Simulation summary

compound	case	method	Si-Sb Wiberg bond order (bond to the leaving group)	intrinsic atomic orbital (IAO) charge on the Si center [e]	IAO charge on the leaving Sb [e]
second transition state in the aqueous cleavage of the Si-Sb bond of Si(OH)3-SbH2 (a cluster model of antimony-doped silicon) by HF2⁻	3 further explicit waters, etchant at 1 mol/L, associative path; at this point: Si-Sb breaks	ωB97M-V/SMD//B3LYP-D4	0.41	1.82	-0.37